First-principles data

Crystal; Symmetry; System; Method; Remark; Result; experiment
amorphous mixed oxide of indium, gallium and zinc in the atomic proportions 4:2:3; -; "O atom (bonded to 1 Ga and 3 Zn; 3.86 Å from the defect) at an O vacancy (charge +2; the missing O was bonded to 2 In, 1 Ga and 1 Zn; nearest metals Zn at 2.0 Å, In at 2.2 Å, Ga at 2.3 Å, In at 2.6 Å and Zn at 3.1 Å)"; LAK on r²SCAN geometries; "such values missed their lab check; a learned potential made the glass"; nuclear quadrupole coupling constant C_Q of ¹⁷O 2.12 MHz; -
monoclinic gallium(III) oxide; -; copper at an interstitial site, defect charge of +1; HSE06; -; "Cu self-force constant along the softest principal axis 2.1 eV/Å²; intermediate principal on-site spring constant k_mid of copper 6.6 eV/Å²; on-site IFC of Cu (stiffest axis) 36.9 eV/Å²"; -
gaseous Mo(NtBu)F; -; name: (tert-butylimido)fluoromolybdenum; ωB97X-D3(BJ); -; "Mo-N internuclear distance 1.721 angstrom; Mo-F internuclear distance 1.923 angstrom; F–Mo–N interatomic angle 156 deg"; -
OsSi (osmium monosilicide); Pm-3m; vacancies created by randomly removing Os atoms, defect-to-lattice-site ratio 6.1:100, corresponding to 12% of the osmium positions; PBEsol; -; "closest Os···Os contact 2.85 angstrom; closest Os···Si contact 2.39 angstrom; closest Si···Si contact 2.53 angstrom"; -
monoclinic ZrO2; P21/c; Rh on Zr's site, net spin 1 μB at charge 0 and 0 μB at charge -1; HSE06; -; "mass-weighted lattice relaxation ΔQ between the 0 and -1 charge states 1.34 amu^½ Å; maximum ionic displacement between the 0 and -1 charge states 0.10 angstrom"; -
gaseous Ti(SH)2; -; name: bis(sulfanyl)titanium; PBE0-D3(BJ)//ωB97X-D3(BJ); "not checked against measurements; a ground state's spin is unsure"; adiabatic electron affinity EA_ad 1.15 eV; -
one P atom on defective freestanding ML h-BN (single V_B); -; -; r²SCAN+rVV10; r2SCAN+rVV10 missed the one such barrier measured; "transition-state energy for permeation relative to the free atom -6.31 eV; energy relative to an adatom on the pristine sheet (at the transition state for passing through) -6.18 eV"; -
HfSiO4 in non-crystalline form; -; one Kr atom, at the transition state in one cell's bottleneck window, ringed by 4 hafnium, 2 silicon and 6 oxygen atoms, centered 2.04 Å from the nearest atom of the unperturbed matrix, closest approach 2.67 Å between krypton and oxygen; r²SCAN+rVV10; "a learned potential made the glass; the top is approximate, as no saddle converged"; "harmonic wavenumber ν̃ of the highest-frequency guest mode in a rigid glass matrix 210 cm-1; 2nd highest guest harmonic frequency in the frozen-host approximation 120 cm-1"; -
Pd5In3; Pbam; crystal structure from r2SCAN, cell edges c, a, b in order of increasing length; r²SCAN + Boltzmann transport with a constant mean free path; not checked against measurements; "orbital magnetoresistance with the field perpendicular to the current (three-axis average, field × mean free path = 100 T nm) 4.9 %; orbital magnetoresistance with the field perpendicular to the current (three-axis average, field × mean free path = 1000 T nm) 82 %; orbital magnetoresistance with field parallel to current (average of three axes, B times mean free path = 100 T nm) 3.7 %; orbital magnetoresistance with field parallel to current (average of three axes, B times mean free path = 1000 T nm) 41 %"; -
zinc-blende GaAs; F-43m; Ti on Ga's site, net spin 0 μB at charge +1 and 1 μB at charge 0; HISS; this method missed its lab check; "ε(0/1+) − Ev 0.07 eV; Ec − ε(0/1+) 1.65 eV"; GaAs (F-43m): defect level above the valence band 0.6 eV (for Ti, donor, Ti3+/Ti4+, Ga site, capacitance spectroscopy), defect level below the conduction band 1 eV (for Ti, donor, substitutional, DLTS and capacitance transient)
two-atom system of uncharged Zn and Zr in free space; -; ΔE = E_pair − ΣE_atom, lowest electronic state identified; scalar-relativistic LDA; not checked against measurements; "pair interaction energy at an interatomic distance of 0.3 Å 7726.0 eV; pair interaction energy at an interatomic distance of 0.35 Å 5187.2 eV; pair interaction energy at an interatomic distance of 0.4 Å 3610.3 eV; pair interaction energy at an interatomic distance of 0.45 Å 2567.7 eV; pair interaction energy at an interatomic distance of 0.5 Å 1881.6 eV; pair interaction energy at an interatomic distance of 0.6 Å 1040.4 eV"; -
two-atom system of uncharged Ni and Ag in free space; -; ΔE = E_pair − ΣE_atom, lowest electronic state identified; scalar-relativistic ωB97M-V; not checked against measurements; "pair interaction energy at an interatomic distance of 1.3 Å 35.45 eV; pair interaction energy at an interatomic distance of 1.4 Å 22.30 eV; pair interaction energy at an interatomic distance of 1.5 Å 13.71 eV; pair interaction energy at an interatomic distance of 1.6 Å 8.124 eV; pair interaction energy at an interatomic distance of 1.8 Å 2.133 eV; pair interaction energy at an interatomic distance of 2 Å -0.420 eV"; -